Computed values

We ran transition-state theory on rev-vdW-DF2//r2SCAN+rVV10 on the reaction Hf(NEtMe)4 → HfC12H32N4(H)* (in which the surface's O-H bond parts, with what it took from the surface in brackets; Hf(NEtMe)4 = tetrakis(ethylmethylamido)hafnium) on a-HfO₂ (6.7 OH/nm²) (at a gas pressure of 10 Pa, in a 1.19 nm² simulation cell) (remark: this method missed its lab check on sticking probabilities; crowded by its periodic images; includes a rearrangement of the surface; one patch of a glass that a learned potential made; the product can fall back, so it assumes a further step that takes 1 s; with estimated vibrations) and found that its log10 of net reaction events per site per second at 150 °C, disregarding competing reactions is 4.1, its log10 of net reaction events per site per second at 250 °C, disregarding competing reactions is 3.6, its log10 of net reaction events per site per second at 350 °C, disregarding competing reactions is 0.3 and its log10 of net reaction events per site per second at 450 °C, disregarding competing reactions is -2.3.

We ran transition-state theory on optB88-vdW//r2SCAN+rVV10 on the reaction Mo(C6H6)2 → Mo(C6H6)* + C6H6* at a full inhibitor layer of butanethiol (bound by BuSH → C4H9S* + ½ H2; 6.1 per nm²) on clean W(110) surface (at a gas pressure of 10 Pa, in a 1.48 nm² simulation cell) (remark: not checked against measurements; a structure isn't fully relaxed; from a constrained structure, not a true saddle; the final products' energy is unknown; the inhibitors move aside, over an unknown barrier; with estimated vibrations) and found that its log10 of net reaction events per site per second at 150 °C, disregarding competing reactions is -103.1, its log10 of net reaction events per site per second at 250 °C, disregarding competing reactions is -83.7 and its log10 of net reaction events per site per second at 350 °C, disregarding competing reactions is -70.5.